DFT results

According to r²SCAN, GdFeB4 (gadolinium iron boride) (space group Pbam) has an E_f of -0.55 eV per atom.